DFT results

HSE06 ΔSCF on r2SCAN geometries predicts that the Ge_C–Mg_C center in C (carbon) (Fd-3m, cubic) (charge 0, atom: Mg with 9 C at 1.83 to 2.12 Å and 1 Ge at 2.22 Å, part of the defect) (remark: such values missed their lab check, which had only other elements; one k-point can split like atoms by about 0.3 eV; the frozen core may make Mg's shifts 10 to 20% too large) has a Mg 2p binding energy minus that of magnesium substituting for carbon in charge state -2 of 4.83 eV. HISS predicts that a Si dangling bond backed by two Si and one Ge near the SiO2/Si0.75Ge0.25(110) interface, with the Si0.75Ge0.25 strained to Si (0.8 Å into the Si0.75Ge0.25 from interface 2, total charge +1, reaction: Si-H + H in a bond of the channel → bare Si + H2) (remark: one path at one site in one model; an end point may not be fully relaxed; the path dips below its end; the same calculation in HSE06 missed its lab check) has an energy of the reaction end point, taking the isolated charge-neutral dangling bond plus H2(g) plus a hole at the Si0.75Ge0.25 VBM as zero of 0.16 eV. PBEsol on rescaled r2SCAN geometries gives Br trapped at a vacancy of Al in RuAl (Pm-3m) (remark: not checked against measurements; the small cell strains the interstitial, raising its energy; the lone vacancy reconstructs, with one Ru atom moved from its own site to a site of Al) a log₁₀(N_vac/N_host) for a trapped Br fraction of 0.5 at T = 100 °C of -90.5, a log₁₀(N_vac/N_host) for a trapped Br fraction of 0.5 at T = 400 °C of -50.0 and a log₁₀(N_vac/N_host) for a trapped Br fraction of 0.5 at T = 800 °C of -31.2. TASK on r2SCAN+rVV10 geometries gives a shorted capacitor of polar (Pca21) Hf0.5Zr0.5O2 (001) on Ti-ended TiN(111) and under Mo(110) (8 cation planes thick, ordered alloy, rock-salt TiN and bcc Mo strained to fit the film, abrupt single-domain model, polarization counted from cubic fluorite, polarized toward the top interface) (remark: not checked against measurements) an electric field in the film perpendicular to the interfaces (positive in the polarisation direction) of 3.8 MV/cm. HSE06 hybrid DFT predicts that Cd_Ti in tetragonal STO (charge -1, spin 1/2, about C1 symmetry, nucleus: O with 1 Ti at 1.81 Å, 1 Cd at 2.14 Å and 4 Sr at 2.58 to 3.04 Å, 5.01 Å from the atom with the most spin) (remark: this charge is never the stable one; some of the distortion may be the host's own) has a ¹⁷O principal hyperfine coupling constant (smallest in magnitude) of -1.91 MHz, a ¹⁷O principal hyperfine coupling constant (middle by magnitude) of -1.99 MHz, a ¹⁷O HFC principal value A_ii (greatest in magnitude) of -8.35 MHz and a core contribution to the ¹⁷O Fermi contact term of 1.73 MHz. detailed balance with unit sticking on rev-vdW-DF2 gives CHCOH adsorbed on Al/Cu-terminated η2-CuAl(001) (axes b < c < a) (remark: this method missed its lab check on binding energies) a log10(k_d/s⁻¹) for desorption at 200 °C of -9.4, a log10(k_d/s⁻¹) for desorption at 300 °C of -4.7 and a log10(k_d/s⁻¹) for desorption at 400 °C of -1.4. vdW-DF2 gives the F2 adsorption complex on clean Ni(111) (coverage 1.20 per nm², reacted: split into 2 × F (on Ni), 1 F-F bond opened) (remark: the same calculation in r2SCAN+rVV10 missed its lab check) a reactive chemisorption energy, gas-phase reference (negative = exothermic) of -6.01 eV. r2SCAN meta-GGA gives an In atom (bonded to 5 O; 2.75 Å from the defect) at an O vacancy holding one H (charge +1; as H on metal; the missing O was bonded to 3 In and 1 Ga; nearest metals Ga at 1.8 Å, In at 2.2 Å, In at 2.5 Å, In at 2.8 Å and In at 3.6 Å) in amorphous InGaZnO_x (In/Ga/Zn molar ratio 10/1/1) (remark: such values missed their lab check, which had only other elements; a learned potential made the glass; the structure isn't a minimum in HSE06) a ¹¹⁵In quadrupolar coupling constant C_Q of -188 MHz and an electric field gradient asymmetry parameter of 0.69.